First-principles data

Formula	Symmetry	Method	Average volume per atom [Å³ per atom]
Ba2CuHfPO3	P4/nmm	r2SCAN+rVV10	16.9
MgNiO3	C2/m	r2SCAN+rVV10	9.9
Ga15TiSn7IrO40	P1	r2SCANh	11.9
Fe2Si2O7	C2/m	r2SCAN+U	10.7
Al2Te5	C2/m	r2SCAN+rVV10	33.5
Lu3Mg2GaHf2O12	I41/acd	DFT (r2SCAN)	12.2
Y2VO4(AsO4)	I-4m2	DFT (r2SCAN)	13.2
CaIn2AlH4	I-42m	r2SCAN+rVV10	15.8